{"formula": "Pt3AgCu2Al2", "sg": "Pmmm, orthorhombic", "case": "Cu_Al^{0}, supercell of 32 atoms", "xc": "HISS", "density of states within about 0.4 eV of the Fermi energy [states/eV per atom]": 0.190}
{"formula": "BaPtZn", "sg": "P63/mmc", "case": "Al substituting for Zn, 6.25% Al", "xc": "r2SCAN+SOC", "density of states within about 0.4 eV of the Fermi energy [states/eV per atom]": 0.421}
{"formula": "HfPtZn", "sg": "P-62m, hexagonal", "xc": "PBEsol", "density of states within about 0.4 eV of the Fermi energy [states/eV per atom]": 0.570, "Hill shear modulus [GPa]": 55.98, "aggregate Young's modulus Y (VRH) [GPa]": 151.3, "C11 [GPa]": 260.0, "C12 [GPa]": 140.2, "C13 [GPa]": 147.7}
{"formula": "Ti3MoAl2", "sg": "P-3m1", "case": "(10-10) surface, 11.6 Å film", "xc": "LDA", "E_vac − EF [eV]": 4.0}
{"formula": "Bi2O2Te", "sg": "I4/mmm, tetragonal", "case": "Sb_Bi, 5.56% Sb doping", "xc": "HSE06", "unit-cell parameter a [Å]": 3.962, "cell length c [Å]": 12.93, "doped-site bond distance d_avg, averaged over the 4 nearest neighbours [Å]": 2.112, "lattice volume change on a per-atom basis [%]": 1.097}
{"formula": "Cd2HgTe3", "sg": "P3m1", "case": "neutral Hg vacancy (site 1 of 2), 36-atom cell, from the pure elements", "xc": "HSE06", "remark": "doubtful: it includes the strain energy of another functional's geometry", "E_form [eV]": 2.7}
{"formula": "RuPt7Al8", "sg": "Pm-3m, cubic", "xc": "LDA", "remark": "doubtful: it includes the strain energy of another functional's geometry", "enthalpy of mixing ΔH_mix from the Pm-3m end members RuAl and PtAl [meV atom⁻¹]": -16.12}
{"formula": "ZnIn2S4", "sg": "Cm, monoclinic", "experiment": "ZnIn2S4 (phase not stated): band gap = 2.6 eV (single crystal, photoelectric measurements)", "xc": "r2SCANh", "calculated energy gap [eV]": 1.1}